Simulation summary

At the HSE06 hybrid DFT level, Ba₂SrZr₂PbO₉ in P-3m1, no. 164 shows a calculated band gap Eg of 4.67 eV.
At the HSE06 hybrid DFT level, Fe5Ir4 in I4/mmm (+3.6% shear strain between [110] and [001]) (remark: not the ground state) shows a calculated band gap Eg of 0.00 eV.